Relaxed structures from a DFT study of the gas-phase oxidative addition Pt(CH3)2(CO)2 + CH3OH → PtH(CH3O)(CH3)2(CO)2

They can include metastable forms and fragments. Learned potentials proposed many of the starting structures.

A free molecule (5 C, 10 H, 3 O and 1 Pt atoms, singlet), relaxed in ωB97X-D3(BJ):
19
pbc="F F F"
Pt 0.025 0.135 0.642
C -0.905 1.825 -0.298
H -0.157 2.563 -0.622
H -1.41 1.409 -1.181
H -1.645 2.341 0.335
C 1.632 0.422 -0.63
H 1.964 1.469 -0.638
H 1.23 0.161 -1.618
H 2.475 -0.231 -0.375
C -0.37 -2.235 -1.019
H 0.714 -2.277 -1.242
H -0.91 -2.654 -1.887
H -0.557 -2.895 -0.149
O -0.832 -0.923 -0.82
C -1.7 -0.351 1.64
O -2.685 -0.684 2.074
C 0.896 1.231 1.917
O 1.458 1.89 2.649
H 0.779 -1.196 1.222

A free molecule (5 C, 10 H, 3 O and 1 Pt atoms, singlet), relaxed in ωB97X-D3(BJ):
19
pbc="F F F"
Pt 0.167 -0.662 0.347
C -0.349 -1.558 -1.448
H -0.777 -2.561 -1.307
H -1.098 -0.887 -1.891
H 0.522 -1.644 -2.109
C 1.591 0.329 -0.783
H 1.017 0.943 -1.492
H 2.232 -0.374 -1.328
H 2.231 0.984 -0.174
C -1.066 2.055 0.413
H -1.192 2.062 1.521
H -1.827 2.747 0.005
H -0.073 2.509 0.199
O -1.231 0.793 -0.153
C -1.37 -1.671 1.21
O -2.277 -2.218 1.597
C 0.888 0.245 2
O 1.399 0.737 2.878
H 1.212 -1.831 0.516

A free molecule (5 C, 10 H, 3 O and 1 Pt atoms, singlet), relaxed in ωB97X-D3(BJ):
19
pbc="F F F"
Pt 0.335 0.103 0.317
C -0.884 0.962 -1.114
H -0.541 0.72 -2.128
H -1.893 0.553 -0.962
H -0.906 2.057 -1.012
C 1.765 1.554 -0.173
H 1.808 1.69 -1.262
H 1.512 2.526 0.276
H 2.772 1.275 0.174
C -1.36 -2.271 -0.238
H -0.483 -2.934 -0.408
H -2.202 -2.918 0.077
H -1.632 -1.839 -1.224
O -1.133 -1.304 0.743
C 1.553 -0.969 1.525
O 2.214 -1.658 2.126
C -0.62 1.251 1.735
O -1.228 1.884 2.44
H 0.922 -0.681 -0.892
